Calculated properties

ZnCdSn2O6 (space group R3, rhombohedral) by PBE+D3(BJ) => conduction-band effective mass 0.16 m₀
GaAlP2 (space group R3m, rhombohedral), +2.4% shear strain between [0001] and [1-100] by DFT (PBEsol) => conduction-band effective mass 0.26 m₀
Pb2HfSnO6 (space group Pmm2, orthorhombic) by TPSS => conduction-band effective mass 0.42 m₀
YAlN2 (space group R3m, rhombohedral) by DFT (PBE) => conduction-band effective mass 0.25 m₀